Simulation summary

Compound  System  Theory  Total spin population on the Mg atoms [electrons]  Total spin population on the Mn atoms [electrons]  Total spin population on the O atoms [electrons]
rocksalt MgO  Mn dopant on a Mg site (MnMg), charge +2, spin 3/2, about Oh symmetry  r2SCAN on HSE06 geometries  0.02  2.86  0.11